Computed values

At the HSE06, on the structure from r²SCAN+U, of the electrons alone, at long wavelengths level, TlGdMo2O8 (space group Pbcn, orthorhombic) shows a n_max − n_min of 0.039 and a refractive index of 1.914.
At the PBEsol, from the optical spectrum level, Ru3Si7 (space group Im-3m) (wavelength: 555, thickness: 200) shows an intraband plasma energy ħω_p of 2.94 eV.
At the phonons at Γ and the response to a field (r²SCAN+rVV10) level, AgCd2InS4 (space group Pmn21, orthorhombic) (temperature: 600, bands: hse06, carriers: holes, doping: 19) shows a static dielectric constant εs (AMSET input) of 8.9 and an effective phonon energy for polar optical scattering of 35 meV.
At the r²SCAN level, Ti3NbIr2 (space group Cmmm, orthorhombic) shows an intermediate principal plasma energy normalized to the largest of 0.89, a solar absorption efficiency of a flat surface of 37 %, a daylight transmittance at a film thickness of 10 nm of 13 %, a plasmonic quality factor −ε1/ε2 at 633 nm of 0.15, a power reflection coefficient at 633 nm of 67 % and a reflectance contrast between polarisations at 633 nm of 4 points.
At the Boltzmann equation in the hybrid HSE06+D3 level, Sn3Te4 (space group R-3m, rhombohedral) (remark: without scattering by electrons; metallic, and in good metals electrons carry most of the heat; the lattice part leaves out scattering by electrons, so may be too high) shows a HSE06 Boltzmann-transport lattice thermal conductivity anisotropy (highest/lowest direction) at 300 K of 2.12, a phonon thermal conductivity κph in the direction where it is lowest, from the Boltzmann equation with HSE06 at 300 K of 1.20 W/(m·K), a mean phonon thermal conductivity at 300 K from Boltzmann transport with the HSE06 hybrid functional of 2.09 W/(m·K) and an average lattice thermal conductivity at 300 K for a grain size of 50 nm (HSE06) of 1.5 W/(m·K).
According to r²SCAN+rVV10, the (11-1) CaLaGa3S7 surface (space group P21, monoclinic) (remark: perhaps lowered by a distortion) has a surface energy of 0.68 J/m².
At the r²SCAN, harmonic level, Zn2OS (space group I-42d, tetragonal) shows a lowest Γ-point optical phonon frequency (r2SCAN, negative if imaginary) of 102 cm-1, a r2SCAN wavenumber of the highest optical mode at Γ excluding the non-analytical term of 476 cm-1, a DFT (r2SCAN) frequency of the lowest-lying period-doubling lattice mode (imaginary taken as negative) of 74 cm-1, a largest imaginary phonon frequency (r2SCAN, given as negative, 0 if none) of 0 cm-1, a maximum phonon frequency (r2SCAN) of 508 cm-1 and a first moment of the normalized r2SCAN phonon density of states of 261 cm-1.
According to HSE, Tl2MnSnTe4 (space group I-42m, tetragonal) has a calculated Eg (direct) of 1.10 eV.
According to r²SCAN+rVV10, the (010) surface of Ca3PbTi4O12 (space group Pm) has a surface energy of 1.19 J/m².
According to r²SCAN, SrSn3S4 (space group Pm, monoclinic) has a volumetric mass density of 4.65 g/cc, an energy above the lowest-energy combination of other phases of 36 meV/atom and a cohesive energy (E_coh) of 3.87 eV atom⁻¹.
According to ensemble Monte Carlo (on r²SCAN's valleys corrected by HSE06), LiSiS2 (space group P2/c, monoclinic) (bands: hse06, direction: fastest, kelvin: 300, field: 100, length: 50) (remark: with couplings borrowed from higher states) has an electron vd,max of 0.54 10⁷ cm/s, a field E at which electron vd reaches 90% of v_max of 1500 kV/cm, an electron drift velocity at 100 kV/cm of 0.08 10⁷ cm/s, an ensemble-averaged electron energy at a field strength of 100 kV/cm of 0.041 eV, a mean electron velocity over the first 50 nm of travel (E = 100 kV/cm) of 0.0759 10⁷ cm/s and a Monte Carlo electron mobility along the field of 8 cm² V⁻¹ s⁻¹.
According to Boltzmann equation in r²SCAN, half-Heusler LiMgSb has a proportion of κL due to wave-like phonon tunnelling at 300 K (Boltzmann equation, r2SCAN) of 0.85 %, a κph anisotropy ratio (max/min, 300 K, r2SCAN-BTE) of 1.00, a κ_lat along the lowest-conductivity axis (T = 300 K, r²SCAN) of 10.7 W/(m·K), a ⟨Γ/ω⟩ (phonon BTE, r2SCAN, 300 K) of 1.59 % and an orientation-averaged phonon thermal conductivity at 300 K from r²SCAN Boltzmann transport calculations of 10.70 W/(m·K).